| formula | symmetry | functional | remark | result |
|---|---|---|---|---|
| ordered Ni2Ga2Si0.5Ge0.5 | C2/m | r²SCAN | - | mean nearest-neighbour (NN) distance of germanium for a coordination number of 6 2.421 Å; mean nearest-neighbour (NN) distance of silicon for a coordination number of 6 2.362 Å |
| In2SiGeO7 | Imma | r²SCAN | - | mean nearest-neighbour (NN) distance of germanium for a coordination number of 6 1.889 Å |
| Sn2Mg2GeO8 | C2 | r²SCAN | - | mean nearest-neighbour (NN) distance of germanium for a coordination number of 6 1.921 Å; mean nearest-neighbour (NN) distance of tin for a coordination number of 6 2.069 Å |
| ordered Fe2Ga2Si0.5Ge0.5 | C2/m | r²SCAN | not the ground state | mean nearest-neighbour (NN) distance of germanium for a coordination number of 6 2.438 Å; mean nearest-neighbour (NN) distance of silicon for a coordination number of 6 2.387 Å |
| Pt4AlGe3 (platinum aluminum germanide) | Pm | PBEsol | - | mean nearest-neighbour (NN) distance of germanium for a coordination number of 6 2.576 Å; mean nearest-neighbour (NN) distance of aluminum for a coordination number of 6 2.562 Å |